First-principles data

| formula | case | method | remark | mean initial-state chemical shift in O 1s binding energy with respect to the same sites in the defect-free host [eV] |
|---|---|---|---|---|
| amorphous In-Ga-Zn oxide (In:Ga:Zn = 1:4:1) | 13 O atoms (those within 4 Å of the defect) at an O vacancy (charge +2; the missing O was bonded to 1 In, 1 Ga and 1 Zn; nearest metals Ga at 2.0 Å, Zn at 2.3 Å, In at 2.8 Å, Ga at 3.1 Å and Zn at 3.1 Å) | r2SCAN | not checked against measurements; a learned potential made the glass; includes a lasting rearrangement of the glass; without the cell's charged background, about 0.2 eV higher per unit of positive charge | 0.14 |